Simulation summary

TASK on r2SCAN geometries gives Ta-doped α-Ga₂O₃ (space group R-3c), 1.56% Ta on the Ga sublattice, 6.5×10²⁰ cm⁻³ (periodic array of neutral dopants, at the undoped r2SCAN lattice, site symmetry 1, no spin-orbit coupling) (remark: not checked against measurements; another form is close in energy, and other methods may prefer it; dopant states pin the Fermi level, so the carrier count is an estimate) a magnetic moment per dopant of 1.07 μB, a magnetic moment on Ta of 0.79 μB and a magnetic moment on Ta's neighbors of -0.04 μB.
LAK on r2SCAN+rVV10 geometries gives Br-substituted 2H-MoS₂ (P63/mmc, 1% of S replaced, N_Br = 3.7×10²⁰ cm⁻³) (bulk layered crystal, periodic array of neutral dopants, at the undoped r2SCAN+rVV10 lattice, site symmetry m, no spin-orbit coupling) (remark: not checked against measurements; another form is close in energy, and other methods may prefer it) a magnetic moment per dopant of 1 μB, a magnetic moment on Br of 0.07 μB and a magnetic moment on Br's neighbors of 0.95 μB.
TASK on r2SCAN geometries gives GaAlAs2 (P-4m2) with C on 3.12% of the Ga sites (3.4×10²⁰ cm⁻³) (ordered alloy, periodic array of neutral dopants, at the undoped r2SCAN lattice, no spin-orbit coupling) (remark: not checked against measurements) a magnetic moment per dopant of 0.47 μB, a magnetic moment on C of 0.08 μB and a magnetic moment on C's neighbors of 0.09 μB.
LAK on r2SCAN geometries predicts that heavily doped InGaZnO₄ (R3m) in which 1.4×10²¹ lead atoms per cm³ replace 11.1% of the indium atoms (crystal with Ga and Zn in separate layers, periodic array of neutral dopants, at the undoped r2SCAN lattice, no spin-orbit coupling) (remark: not checked against measurements; its carriers are neither clearly free nor bound) has a magnetic moment per dopant of 0.94 μB, a magnetic moment on Pb of 0.31 μB and a magnetic moment on Pb's neighbors of 0.59 μB.
r²SCAN predicts that β-Ga₂O₃ (space group C2/m) doped with 3.2×10²¹ cm⁻³ V (8.33% substitution on the Ga sublattice) (periodic array of neutral dopants, site beside 6 O, at the undoped r2SCAN lattice, no spin-orbit coupling) (remark: not checked against measurements) has a magnetic moment per dopant of 2 μB, a magnetic moment on V of 1.85 μB and a magnetic moment on V's neighbors of -0.03 μB.
LAK on r2SCAN geometries gives In-doped ZnTe (F-43m, 2.8×10²⁰ cm⁻³, 1.56% of Zn sites substituted) (periodic array of neutral dopants, at the undoped r2SCAN+rVV10 lattice, no spin-orbit coupling) (remark: not checked against measurements) a magnetic moment per dopant of 0.99 μB, a magnetic moment on In of 0.23 μB and a magnetic moment on In's neighbors of 0.42 μB.